Calculations on sodium tetraselenophosphate (Na3PSe4) (Pmn2_1) (same cell size and shape as Ag3PSe4) with SOGGA11-X yield a computed minimum direct energy gap of 4.114 eV. Calculations on Ga2GeO5 (Pnnm) (at 20 GPa) with DFT-r2SCAN yield a first-shell Ga bond distance (max.) of 1.991 angstrom and a volume change of -11.15 %. Calculations on In6P3BiSb2 (P3m1) with PET-MAD-S 1.6 (machine-learned potential) yield an average volume per atom of 30.6 Å³/atom. With DFT-r2SCAN, we obtain for intermetallic PdZn4 (Immm) (same cell size and shape as PdCu4) a nearest-neighbor distance averaged over all atoms of 2.552 angstrom and an average Zn-site bond length (12 nearest neighbors) of 2.586 angstrom. With MACE-MPA-0 (machine-learned potential), we obtain for PrPtPdIn (P63mc) a bulk elastic modulus of 91 GPa. With DFT-HSE06, we obtain for tungsten triselenide (WSe3) (C2/m) a computed band-gap energy of 0.00 eV. With HISS, we obtain for HfTiNbSn (P4mm) a lowest q = 0 optical phonon frequency ν_opt (minus sign if imaginary) of 126.0 cm-1. With DFT-PBEsol, we obtain for Ni4Sr2GeP3 (Amm2) (remark: doubtful: it relaxed to a cell whose proportions differ from the given one's by over 8%) an electronic DOS in a window of about ±0.2 eV centered on the Fermi energy of 0.549 states/eV per atom. Calculations on CH4N2Se (Pmc21) (at 3 GPa) with rVV10 yield a computed band-gap energy of 2.43 eV. Calculations on molybdenum iron boride (Mo2FeB2) (P4/mbm) (+2.4% biaxial strain parallel to (110)) with DFT-r2SCAN yield a lattice parameter along the a axis of 5.801 angstrom, a c lattice constant of 3.218 angstrom, a density ρ of 8.265 g/cm^3, a nearest-neighbor distance averaged over all atoms of 2.138 angstrom, a d_min(Mo–first shell) of 2.335 angstrom and a first-shell Mo bond distance (max.) of 2.383 angstrom. As measured, unstrained Mo2FeB2 (Si2U3 type, P4/mbm) has a = 5.782, c = 3.148 Å. As measured, unstrained Mo2FeB2 (P4/mbm) has a density of 8.441 g/cm³. With mBEEF, we obtain for the barium strontium platinum oxide BaSrPt2O6 (P3m1) an E_form of -1.74 eV per atom. Calculations on intermetallic Cu5Zn4Sn (P4/mmm) with r²SCAN+SOC yield an electronic DOS in a window of about ±0.2 eV centered on the Fermi energy of 0.262 states/eV per atom. Calculations on Ge3Pb4C3 (R3m) with DFT-PBEsol yield an electronic DOS in a window of about ±0.2 eV centered on the Fermi energy of 0.362 states/eV per atom. With SevenNet-l3i5+D3(BJ) (machine-learned potential), we obtain for Li2TeCl6 (P-31m) (+4.5% uniaxial strain along [1-100]) an average volume per atom of 23.8 Å³/atom. Calculations on C6F6 (P2_1/c) with r²SCAN+D4 yield an electron effective mass of 0.68 m_0. With DFT-r2SCAN, we obtain for PdCu2Te6 (P-31m) (+1.5% biaxial strain in the (0001) plane) an average volume per atom of 24.4 Å³/atom. Calculations on intermetallic PtIn4 (Im-3m) with optB88-vdW (remark: doubtful) yield an electronic DOS in a window of about ±0.2 eV centered on the Fermi energy of 0.588 states/eV per atom. With DFT-PBEsol, we obtain for FeIr6Al (P4/mmm) (spins 120° spiral) (remark: doubtful) an energy difference E − E(ferromagnetic start) of -15.80 meV per Fe atom. With MVS, we obtain for Nb2Ti3S2Se8 (P3m1) an electronic DOS in a window of about ±0.4 eV centered on the Fermi energy of 0.407 states/eV per atom. With DFT-r2SCAN, we obtain for intermetallic Nb2TiMo (P4/mmm) a bulk elastic modulus of 169 GPa. Calculations on Ba3Mn2O3S4 (P63) with CHGNet 0.3.0 (machine-learned potential) yield a lowest q = 0 optical phonon frequency ν_opt (minus sign if imaginary) of 41.03 cm-1. Calculations on V2Pd3 (I4/mmm) with MEAM (force field) yield an elastic stiffness c44 of 102.8 GPa, a ν (Hill average) of 0.372, a polycrystalline longitudinal sound velocity of 5.518 km s⁻¹, a polycrystalline shear wave velocity of 2.492 km s⁻¹ and a Θ_D (elastic) of 343.5 K. Calculations on the silver germanide Ag3Ge (P6_3/mmc) with DFT (LDA) yield an electronic DOS in a window of about ±0.2 eV centered on the Fermi energy of 0.289 states/eV per atom. Calculations on Sr2Ba2Se3Te (Pmmm) (-2% biaxial strain parallel to (001)) with DFT-HSE06 yield a computed band-gap energy of 2.50 eV. Calculations on tungsten diselenide (WSe2) (P-6m2) (+1.5% biaxial strain parallel to (0001)) with TM yield an electron effective mass of 0.54 m_0. With PET-OMAD-S (machine-learned potential), we obtain for potassium cyanide (KCN) (Cc) (external pressure of 0.5 GPa) (remark: doubtful: it relaxed to a cell whose proportions differ from the given one's by over 8%) a bulk elastic modulus of 16 GPa. Experimentally, KCN (cubic, Fm-3m) at ambient pressure has a bulk modulus of 14.3 GPa (single crystal, 298 K, derived from single-crystal elastic constants). With DFT-PBEsol, we obtain for MgCdZn2O4 (Pm) (+2% biaxial strain in the (010) plane) an average volume per atom of 13.1 Å³/atom. With DFT-r2SCAN, we obtain for cobalt phosphoselenide (CoPSe) (P2_1/c) (+2.4% biaxial strain parallel to (100)) (remark: doubtful: two programs disagree under PBEsol) a ΔE vs. the undeformed cell of 17.80 meV/atom. Calculations on La2OsRhSi4 (Amm2) with PBEsol+DMFT yield a maximum dynamically screened moment of a d shell in the paramagnetic state of 0.000 Bohr magnetons, a maximum equal-time d-shell moment of 1.171 Bohr magnetons and a mass enhancement m*/m of 1.009. With PBEsol+DMFT, we obtain for the platinum manganese oxide PtMnO2 (R-3m) a maximum dynamically screened moment of a d shell in the paramagnetic state of 3.888 Bohr magnetons and a maximum equal-time d-shell moment of 3.992 Bohr magnetons. Calculations on the manganese silver indium telluride MnAgIn2Te4 (I-42m) with DFT-r2SCAN yield an elastic stiffness c44 of 14.78 GPa and a maximum spin magnetic moment on a single atom of 4.376 Bohr magnetons. With DFT-HSE06, we obtain for Mn5CoSn6 (Immm) (remark: doubtful) an E_form of -0.01 eV per atom.